With r²SCAN, we obtain for Cr₅FrSe₈ (C2/m) an electron density of states mass of 1.7 m_e, an effective density of conduction states at 300 K of 5.5e+19 per cm³, a distance to the next conduction band of its spin of 0.20 eV, a distance to the conduction bottom of the other spin of 0.82 eV, a hole mass of 1.6 m_e and a hole density of states mass of 2.4 m_e.
Calculations on Cl₆CoPuRb (C2) with r2SCAN+U+rVV10 yield an electron density of states mass of 19 m_e, an effective density of conduction states at 300 K of 2.1e+21 per cm³, a distance to the next conduction band of its spin of 0.01 eV, a distance to the conduction bottom of the other spin of 1.66 eV, a hole density of states mass of 24 m_e and an effective density of valence states at 300 K of 2.9e+21 per cm³.
With r2SCAN+rVV10, we obtain for CsEuCl3 (Pm-3m) an electron density of states mass of 0.26 m_e, an effective density of conduction states at 300 K of 3.3e+18 per cm³, a distance to the next conduction band of its spin of 0.12 eV, a distance to the conduction bottom of the other spin of 0.10 eV, a hole mass of 11 m_e and a hole density of states mass of 12 m_e.
With r2SCAN+rVV10, we obtain for AuRbSe₂Zn (Cmme) an electron density of states mass of 0.38 m_e, an effective density of conduction states at 300 K of 5.9e+18 per cm³, a distance to the next conduction band of 0.37 eV, a hole mass of 0.54 m_e, a hole density of states mass of 1.4 m_e and an effective density of valence states at 300 K of 4.3e+19 per cm³.
With r²SCAN, we obtain for AmO₈P₂Ra (C2/c) an electron density of states mass of 6.5 m_e, an effective density of conduction states at 300 K of 4.1e+20 per cm³, a distance to the next conduction band of its spin of 0.00 eV, a distance to the conduction bottom of the other spin of 2.09 eV, a hole mass of 14 m_e and a hole density of states mass of 9.1 m_e.
With r²SCAN, we obtain for As₂EuNaO₇ (C2) an electron density of states mass of 11 m_e, an effective density of conduction states at 300 K of 9e+20 per cm³, a distance to the next conduction band of its spin of 3.30 eV, a distance to the conduction bottom of the other spin of 3.27 eV, a hole mass of 7.2 m_e and a hole density of states mass of 5.0 m_e.
With r2SCAN+rVV10, we obtain for Ba₂InSe₄ (P1̄) an electron density of states mass of 2.0 m_e, an effective density of conduction states at 300 K of 7e+19 per cm³, a distance to the next conduction band of 0.00 eV, a hole mass of 2.1 m_e, a hole density of states mass of 3.7 m_e and an effective density of valence states at 300 K of 1.8e+20 per cm³.
Calculations on CdCeCl₆ (C2/m) with r2SCAN+rVV10 yield an electron density of states mass of 46 m_e, an effective density of conduction states at 300 K of 7.9e+21 per cm³, a distance to the next conduction band of 0.10 eV, a hole mass of 2.2 m_e, a hole mass within layers of 2.7 m_e and a hole density of states mass of 4.9 m_e.
With r²SCAN, we obtain for tellurium(VI) oxide (R3̄c) an electron density of states mass of 0.54 m_e, an effective density of conduction states at 300 K of 1e+19 per cm³, a distance to the next conduction band of 4.98 eV, a hole mass of 3.5 m_e, a hole density of states mass of 9.9 m_e and an effective density of valence states at 300 K of 7.8e+20 per cm³.
Calculations on C12H9Cl4N2O2 (P-1) with r2SCAN+rVV10 yield an electron density of states mass of 6.7 m_e, an effective density of conduction states at 300 K of 4.3e+20 per cm³, a distance to the next conduction band of 0.82 eV, a hole mass of 50 m_e, a hole density of states mass of 13 m_e and an effective density of valence states at 300 K of 1.2e+21 per cm³.
With r2SCAN+U, we obtain for BaCr₉Ga₃O₁₉ (P6₃mc) an electron density of states mass of 3.1 m_e, an effective density of conduction states at 300 K of 1.3e+20 per cm³, a distance to the next conduction band of its spin of 0.00 eV, a hole density of states mass of 14 m_e, an effective density of valence states at 300 K of 1.3e+21 per cm³ and a distance to the next valence band of its spin of 0.00 eV.
With r2SCAN+rVV10, we obtain for Dy₃HoLi₄Te₈ (R3̄m) an electron density of states mass of 1.0 m_e, an effective density of conduction states at 300 K of 2.5e+19 per cm³, a distance to the next conduction band of 0.00 eV, a hole mass of 0.57 m_e, a hole density of states mass of 1.7 m_e and an effective density of valence states at 300 K of 5.7e+19 per cm³.
Calculations on titanyl fluoride (C222₁) with r²SCAN yield an electron density of states mass of 12 m_e, an effective density of conduction states at 300 K of 1e+21 per cm³, a distance to the next conduction band of 0.00 eV, a hole mass of 9.9 m_e, a hole density of states mass of 22 m_e and an effective density of valence states at 300 K of 2.6e+21 per cm³.
With r²SCAN, we obtain for cubic B₇BrCu₃O₁₃ an electron density of states mass of 29 m_e, an effective density of conduction states at 300 K of 3.8e+21 per cm³, a distance to the next conduction band of its spin of 0.00 eV, a hole mass of 1.9 m_e, a hole density of states mass of 8.5 m_e and an effective density of valence states at 300 K of 6.3e+20 per cm³.
Calculations on CsAgYBr5 (C2/c) with r2SCAN+rVV10 yield an electron density of states mass of 0.64 m_e, an effective density of conduction states at 300 K of 1.3e+19 per cm³, a distance to the next conduction band of 0.44 eV, a hole mass of 1.6 m_e, a hole density of states mass of 1.5 m_e and an effective density of valence states at 300 K of 4.5e+19 per cm³.
Calculations on K₂NpS₆Tl₃ (C2/m) with r2SCAN+rVV10 yield an electron density of states mass of 31 m_e, an effective density of conduction states at 300 K of 4.2e+21 per cm³, a distance to the next conduction band of 0.26 eV, a hole mass of 1.6 m_e, a hole density of states mass of 2.6 m_e and an effective density of valence states at 300 K of 1e+20 per cm³.